DFT results

formula & system & method & remark & optical mass for E ∥ a in the rigid-band model of the undoped crystal at matched electron density [m_0] & m*$_{opt}$ along b (rigid-band model of the undoped host at the same electron density) [m_0] & c-axis electron conductivity mass of the pristine host under equivalent rigid-band n-type doping [m_0] \\
\hline
MgZnO$_2$:H (space group Pmc2₁) with H substituting 3.12% of O, [H_O] = 1.3×10²¹ cm⁻³ & ordered alloy, periodic array of neutral dopants, site beside 2 Mg and 2 Zn, at the undoped r2SCAN lattice, site symmetry m, no spin-orbit coupling & TASK on r2SCAN geometries & the same calculation in HSE06 missed its lab check; another form is close in energy, and other methods may prefer it & 0.502 & 0.531 & 0.513 \\